Calculated properties

- BaGaGeH in No. 156: r²SCAN electron density of states mass 0.073 m_e, effective density of conduction states at 300 K 5e+17 per cm³, distance to the next conduction band 1.52 eV, hole mass 0.45 m_e, hole density of states mass 0.99 m_e, effective density of valence states at 300 K 2.5e+19 per cm³
- SrUO₂(SeO₃)₂ in No. 2: r²SCAN electron density of states mass 32 m_e, effective density of conduction states at 300 K 4.6e+21 per cm³, distance to the next conduction band 0.06 eV, hole mass 5.8 m_e, hole density of states mass 8.5 m_e, effective density of valence states at 300 K 6.2e+20 per cm³
- Cs₄AuHCl₂ in No. 10: r2SCAN+rVV10 electron density of states mass 0.55 m_e, effective density of conduction states at 300 K 1e+19 per cm³, distance to the next conduction band 0.33 eV, hole mass 15 m_e, hole density of states mass 11 m_e, effective density of valence states at 300 K 8.7e+20 per cm³
- nickel germanate (Ni₂GeO₄) in No. 227: r2SCAN+U electron density of states mass 0.34 m_e, effective density of conduction states at 300 K 5e+18 per cm³, distance to the next conduction band of its spin 0.82 eV, hole mass 2.9 m_e, hole density of states mass 4.2 m_e, effective density of valence states at 300 K 2.1e+20 per cm³